1. interstitial N at the coincidence interface of tetragonal MoSi2(110) with N-terminated TiN(111), one solute atom per 0.71 nm², matched at 4:9 surface cells, rotated by 0.1°, TiN strained by 0.9% and 0.6%: RPBE (remark: the same calculation in r2SCAN missed its lab check; an idealized interface, with no sites tried inside the TiN; the fracture surfaces are metastable) solute-induced change in the work of separation per solute atom in the Rice-Wang model, solute on the MoSi$_2$ side after fracture (negative = embrittling) -1.39 eV
2. the gas-phase dissociation WH5 → WH4 + H: PBE0-D3(BJ)//ωB97X-D3(BJ) (remark: not checked against measurements) ΔE$_{diss}$(0 K) 2.28 eV
3. Pt in place of one Cu atom 4.1 Å below the Cu(111) surface: r2SCAN+rVV10 on rescaled rev-vdW-DF2 geometries (remark: the same calculation in rev-vdW-DF2 missed its lab check on pure metals) Pt-for-Cu substitution energy vs. solid platinum and copper -0.66 eV
4. Si$_{36}$F$_8$O$_{68}$ model of FSG (SiOF) containing 7 atom % F, one triplet O2 molecule, at one cell's bottleneck, in a ring of 11 Si and 11 O atoms, centred 2.22 Å from the nearest atom of the undisturbed glass, closest contact O to O 2.60 Å, at the transition state: r2SCAN+rVV10 (remark: the glass is a bond-switching model; the search can miss sites where the gas takes an electron or reacts) sum of the net Bader charges of the molecule's atoms -0.03 e, ratio of the molecule's spin magnetic moment to its gas-phase value 0.99, internuclear distance of the molecule's bond 1.224 Å, largest single-atom displacement of the glass network 0.63 Å, deformation energy of the glass 0.27 eV
5. amorphous SiO$_2$ bearing 4.1 OH groups per square nanometer, Nb atom (bonded to 5 Cl, and to O of the surface) of intact adsorbed NbCl5, coverage 0.69 per nm²: r2SCAN ΔSCF on r2SCAN+rVV10 geometries (remark: not checked against measurements; one small patch, and a learned potential made the glass; the surface is metastable, as it has a lower form; less sure for a transition metal in a compound) Nb 3d5/2 binding energy shift relative to Nb bonded to 5 Cl in gas-phase NbCl$_5$ -0.91 eV, Nb 3d5/2 initial-state shift vs. Nb bound to 5 Cl in NbCl$_5$(g) -0.24 eV, Nb 3d5/2 final-state shift (screening part only) vs. Nb bonded to 5 Cl in NbCl$_5$(g) -0.67 eV
6. interstitial H near the interface of pseudomorphic Al0.25Ga0.75N on GaN(0001), 5.0 Å into the Al0.25Ga0.75N from interface 1, the Ga face, (0001), of GaN against Al0.25Ga0.75N, bonded to 1 N at charge +1, bonded to 1 Al + 2 Ga at charge -1: HSE (remark: one site in one model; this method missed its lab check) E$_t$ − E$_v$ (+1/-1), GaN 2.77 eV, thermodynamic transition level (+1/-1), energy below the conduction band edge of GaN 0.44 eV, E$_t$ − E$_v$ (+1/-1), Al$_{0.25}$Ga$_{0.75}$N 2.94 eV, thermodynamic transition level (+1/-1), energy below the conduction band edge of Al$_{0.25}$Ga$_{0.75}$N 0.77 eV
7. aqueous cleavage of the Si-Si bond of SiH2(OH)-SiH2PH2 (a cluster model of phosphorus-doped silicon) by water, 3 further explicit waters, in pure water, direct path with no adduct: ωB97M-V/SMD//B3LYP-D4 (remark: this method missed its lab check) ΔG‡ at 25 °C (maximum rise in G from the reactants or any prior minimum) 101.2 kJ/mol, log10 of the per-bond transition state theory rate in s⁻¹ at 25 °C in pure H2O -4.9
8. corundum (aluminum oxide), interstitial copper, charge +3, spin 1, about S6 symmetry, nucleus: O with 4 Al at 1.91 to 2.12 Å and 1 Cu at 1.92 Å, 1.92 Å from the atom with the most spin, mean of 6 alike: r2SCAN on HSE06 geometries (remark: in a test radical the isotropic part was over 25% off the all-electron value) isotropic hyperfine interaction with the oxygen-17 nucleus -21.6 MHz, anisotropic part b of the ¹⁷O hyperfine interaction (A∥ = a$_{iso}$ + 2b) -14.9 MHz
9. wurtzite GaN (space group P63mc), interstitial F next to interstitial F, charge -1, spin 1/2, about Cs symmetry, nucleus: N with 4 Ga at 1.92 to 1.97 Å, 2.76 Å from the atom with the most spin: DD-PBE0 on HSE06 geometries isotropic hyperfine parameter A$_{iso}$ of ¹⁴N 1.95 MHz, b(¹⁴N) in A∥ = a + 2b 1.21 MHz, C$_Q$(¹⁴N) -0.63 MHz, N↑ − N↓ in the atom's Voronoi cell 0.017 electrons
10. NbAs (space group I41md), free-standing 0.8 nm diameter [110] nanowire, 14 atoms per repeat, as Nb7As7, 300 K, current along the wire: RPBE on rescaled r2SCAN geometries (remark: not checked against measurements; partly reconstructed from the ideal cut) ballistic conductance for a Fermi level shift of -0.2 eV 2.84 G₀, ballistic conductance for a Fermi level shift of -0.1 eV 2.80 G₀, ballistic conductance for a Fermi level shift of +0.1 eV 2.96 G₀, ballistic conductance for a Fermi level shift of +0.2 eV 3.26 G₀
11. a-InGaZnO (In:Ga:Zn = 1:1:4), In atom (bonded to 6 O; 3.90 Å from the defect) at an O vacancy holding one H (charge +1; as H on metal; the missing O was bonded to 1 In and 2 Zn; nearest metals Zn at 1.8 Å, In at 2.0 Å, Zn at 3.0 Å, Zn at 3.1 Å and Ga at 3.1 Å): r²SCAN (remark: not checked against measurements; a learned potential made the glass; without the cell's charged background, about 0.2 eV higher per unit of positive charge; with the core hole its sign may differ) initial-state In 1s core-level binding energy shift relative to the In average in the defect-free film -0.23 eV, initial-state contribution to the In 1s binding energy shift, referenced to the same atom with no defect present 0.07 eV
12. amorphous In-Ga oxide (In:Ga = 3:1), O atom (bonded to 3 In and 1 Ga; 2.61 Å from the defect) at an O vacancy holding one H (charge +1; as H on metal; the missing O was bonded to 1 In and 2 Ga; nearest metals Ga at 2.1 Å, In at 2.3 Å, Ga at 2.7 Å, Ga at 3.3 Å and In at 3.5 Å): r²SCAN (remark: not checked against measurements; a learned potential made the glass; without the cell's charged background, about 0.2 eV higher per unit of positive charge; with the core hole its sign may differ) initial-state O 1s core-level binding energy shift relative to the O average in the defect-free film 0.29 eV, initial-state contribution to the O 1s binding energy shift, referenced to the same atom with no defect present 0.10 eV
13. bare ruthenium(0001), reaction [C4H9S]* + Ru(cymene)(chd) → [C4H9S]Ru(cymene)* + chd (Ru(cymene)(chd) = (1,3-cyclohexadiene)(p-cymene)ruthenium) at a full inhibitor layer of butanethiol (bound by BuSH → C4H9S* + ½ H2; 5.7 per nm²), 1.57 nm² cell: r2SCAN+rVV10 (remark: not checked against measurements; from a constrained structure, not a true saddle) saddle-point energy relative to the isolated reactants 7.39 eV, activation energy from the adsorbed state 8.06 eV
14. monoclinic gallium(III) oxide, nitrogen atom occupying an oxygen lattice site adjacent to a nitrogen atom occupying an oxygen lattice site, charge +1, spin 1/2, on the O site with 3 Ga at a mean 1.87 Å and the O site with 3 Ga at a mean 1.87 Å, about C2h symmetry, nucleus: O with 3 Ga at 1.84 to 1.95 Å, 3.18 Å from the atom with the most spin, mean of 4 alike: HSE (remark: this charge is never the stable one) isotropic hyperfine interaction with the oxygen-17 nucleus -1.56 MHz, anisotropic part b of the ¹⁷O hyperfine interaction (A∥ = a$_{iso}$ + 2b) -2.67 MHz, ¹⁷O quadrupole coupling constant 5.34 MHz, EFG asymmetry parameter η 0.35, N↑ − N↓ in the atom's Voronoi cell 0.014 electrons, spin-up minus spin-down p occupation in the atom's PAW sphere 0.013 electrons
15. Au_Ni substitutional defect in amorphous Zr$_{61}$Ni$_{39}$, mean over sites: r²SCAN (remark: not checked against measurements; a learned potential made the glass; only 2 sites gave a value) substitutional defect formation energy (bulk Au and bulk Ni reservoirs) -0.32 eV
16. isolated neutral Ca–Hg atom pair, lowest electronic state found, spin-unrestricted: scalar-relativistic r2SCAN total spin squared ⟨S²⟩ at an interatomic distance of 0.3 Å 0.00, total spin squared ⟨S²⟩ at an interatomic distance of 0.35 Å 0.00, total spin squared ⟨S²⟩ at an interatomic distance of 0.4 Å 0.00, total spin squared ⟨S²⟩ at an interatomic distance of 0.45 Å 0.00, total spin squared ⟨S²⟩ at an interatomic distance of 0.5 Å 6.01, total spin squared ⟨S²⟩ at an interatomic distance of 0.6 Å 6.00
17. diamond cubic silicon (space group Fd$\bar{3}$m), single vacancy adjacent to substitutional gallium, net spin 1 μB at charge 0 and 2 μB at charge -1: DD-r2SCAN (remark: the spin is unsure; such barriers missed their lab check, and real ones can be far lower) E$_b$ (Marcus), electron capture, q = 0 0.22 eV, Marcus barrier for valence-band hole capture by the -1 charge state 0.32 eV
18. removal of one chlorine atom from an isolated MoF$_3$Cl molecule to leave MoF$_3$: ωB97M-V//ωB97X-D3(BJ) (remark: not checked against measurements) ΔE$_{diss}$(0 K) 3.26 eV
19. the gas-phase ion-pair formation e⁻ + SiH(OH) → SiH⁺ + OH⁻ + e⁻: B2GP-PLYP-D3(BJ)//ωB97X-D3(BJ) (remark: not checked against measurements) thermochemical onset at 0 K 11.20 eV
20. rutile TiO2 with 1 Ga for Ti and 1 Ta for Ti in 8 formula units, lowest arrangement found, stress-free, space group Cm, the ideal rutile cell's axes a ≤ b: LDA (remark: the same calculation in PBEsol on the r2SCAN+rVV10 structure missed its lab check) high-frequency dielectric constant along a 6.68, high-frequency dielectric constant along b 6.68, high-frequency dielectric constant along c 7.72
21. alpha-germanium, substitutional selenium, charge +1, 1 unpaired electron: r²SCAN nearest-neighbor Se–Ge distance 2.59 Å, d(Se–Ge) for the 2nd–4th nearest Ge atoms 2.63 Å
22. monoclinic InGaZnO$_4$ (IGZO) (space group P2/m), interstitial fluorine adjacent to a tungsten atom occupying an indium lattice site, with its cations ordered, in its lowest form at each charge: DD-r2SCAN (remark: the supercell may bias an open shell's anisotropy; not checked against measurements) min eig(P$_{ij}$), elastic dipole tensor, q = +1, E$_F$ − E$_{VBM}$ = 0 (positive for expansion) 4.2 eV, intermediate principal value of the elastic dipole tensor (positive = expansive) for charge state +1, Fermi level at the VBM 4.5 eV, P$_{max}$(q = +1, E$_F$ = E$_{VBM}$), largest eigenvalue of the elastic dipole tensor (positive = expansion) 14.2 eV
23. dissociation of adsorbed SiCl$_3$I into SiCl$_2$I* and Cl* on Si-terminated TaSi$_2$(10$\bar{1}$2): RPBE//rev-vdW-DF2 (remark: the reactant is unbound in this method, so this means little) activation barrier relative to the adsorbed reactant 0.69 eV
24. Ti/1H-MoS$_2$ monolayer with one upper-face S monovacancy (one Ti atom, no substrate), at the transition state for passing through: r2SCAN+rVV10 (remark: the top is a crossing of two electronic states) height above the mid-plane of the sheet 0.53 Å, Bader charge on the Ti atom 1.35 e, site-projected moment of Ti (Hirshfeld scheme) 0.48 μB, net spin magnetization 2 μB, shortest titanium–sulfur distance 2.26 Å, shortest titanium–molybdenum distance 2.41 Å
25. P at the Σ5 (210)[001] symmetric tilt grain boundary in bcc Mo, 1.13 solute atoms per nm²: GGA-PBEsol (remark: the same calculation in r2SCAN missed its lab check) E$_{seg}$ at the most stable site (reference: most stable site in bulk Mo, negative = bound) -2.29 eV
26. borophosphosilicate glass with a 3:2:14 molar ratio of boron to phosphorus to silicon (model composition Si$_{28}$B$_6$P$_4$O$_{75}$), reaction B-O + H2 → B-H + H-O of one molecule with one B-O bond, at one 1.35 Å bond picked as typical, with the attacked B bonded to 3 O, and the leaving O to 1 B and 1 Si at an angle of 149° to the bond, with the molecule beside it, before it reacts: r2SCAN+rVV10 (remark: the glass is a bond-switching model) net Bader charge of the boron atom under attack 2.44 e, Bader effective charge of the departing O atom -1.63 e, Bader effective charge of the attacking H atom from the molecule 0.00 e, Bader charge q(H) of the transferred atom 0.01 e
27. cubic RuSi (ruthenium monosilicide) (space group Pm$\bar{3}$m), isolated 0.76 nm thick (111) slab, 9 atomic layers, both faces Si-terminated, 300 K, current along [1-21]: PBEsol + non-self-consistent spin-orbit coupling on rescaled r2SCAN geometries (remark: not checked against measurements) Sharvin conductance per unit width with E$_F$ shifted by -0.2 eV 7.34 G₀/nm, Sharvin conductance per unit width with E$_F$ shifted by -0.1 eV 7.21 G₀/nm, Sharvin conductance per unit width with E$_F$ shifted by +0.1 eV 6.01 G₀/nm, Sharvin conductance per unit width with E$_F$ shifted by +0.2 eV 4.04 G₀/nm
28. cubic RhAl (rhodium aluminide) (space group Pm$\bar{3}$m), substitutional N (N_Rh) in the off-centre configuration: RPBE (remark: not checked against measurements; may not be converged with the cell's size) formation energy relative to the most stable N site in the extreme Rh-rich limit, where a native defect has zero formation energy 0.00 eV, formation energy relative to the most stable N site in the extreme Al-rich limit, where a native defect has zero formation energy 0.00 eV, formation energy relative to the most stable N site, at the midpoint of the chemical potential range 0.00 eV
29. isolated neutral Zn–Bi atom pair, lowest electronic state found: scalar-relativistic r2SCAN energy spacing of the two most stable electronic configurations identified at an interatomic distance of 2.8 Å 0.76 eV
30. hexagonal TaInSe$_2$ (space group P$\bar{6}$m2), r2SCAN structure: LAK + Boltzmann transport with a constant relaxation time (remark: the same calculation in r2SCAN missed its lab check on Hall coefficients for a constant mean free path; the lattice has imaginary phonons at 295 K in one or more functionals; a component's sign depends on the scattering that is assumed) normal Hall coefficient at 295 K (low field along a, negative for n-type conduction) 3.77 ×10⁻¹⁰ m³/C, ordinary weak-field Hall coefficient at 295 K with the field along the c axis (negative for electron-like carriers) -2.10 ×10⁻¹⁰ m³/C, 295 K ordinary Hall coeff. (low field, avg. over directions, − for electrons, + for holes) 1.82 ×10⁻¹⁰ m³/C
31. amorphous oxide of In and Ga in the atomic ratio 1:1, O atom (bonded to 3 Ga; 3.85 Å from the defect) at interstitial H (charge -1; as H on metal; nearest metals Ga at 1.7 Å, Ga at 2.2 Å, In at 2.3 Å, In at 2.9 Å and Ga at 3.1 Å): r²SCAN (remark: not checked against measurements; a learned potential made the glass; usually not the lowest form at this charge; includes a lasting rearrangement of the glass; without the cell's charged background, about 0.2 eV higher per unit of positive charge; with the core hole its sign may differ) initial-state O 1s core-level binding energy shift relative to the O average in the defect-free film -0.31 eV, initial-state contribution to the O 1s binding energy shift, referenced to the same atom with no defect present -0.07 eV
32. alpha-arsenic tritelluride, iodine atom occupying a tellurium lattice site, on the 4i site with 3 As neighbours at a mean 2.82 Å: DD-RSH-CAM (remark: a lower state may be missing; this method missed its lab check) highest stable defect charge state 1 e, lower limit of the stable charge states -1 e